isolated Ru atom on suspended defect-free single-layer h-BN, strained 4% biaxially in tension by rev-vdW-DF2 on r²SCAN+rVV10 geometries (remark: not checked against measurements) => activation energy for penetration of the sheet from the site where it lands 4.36 eV
YRu2P2 in I4/mmm, DFT-r2SCAN optimised crystal structure by HSE06 => ρλ along the a axis at constant λ 21.9 ×10⁻¹⁶ Ω m², product of bulk resistivity and electron mean free path for current along c, with constant mean free path 11.9 ×10⁻¹⁶ Ω m², ρ0λ from the directionally averaged conductivity in the constant-mean-free-path approximation 17.1 ×10⁻¹⁶ Ω m²
2×1-reconstructed (100) face of silicon with each row consisting of identically oriented NH2–Si–Si–H dimers, band of the bend of NH bonded to Mo and Si (the higher in wavenumber of 2 such; one mode per cell) at the reacting site after the step N-H* + MoO2Cl2 → N-MoO2Cl* + HCl, 1.2 nm² surface cell by PBEsol (remark: not checked against measurements; the product may have lower forms) => out-of-plane IR intensity per cell 15 km/mol
perovskite LaLuO3, (001) film at -1% biaxial strain, space group P21/m by HSE06 on r²SCAN+rVV10 geometries (remark: not checked against measurements; 4f levels left out) => calculated bandgap energy 6.57 eV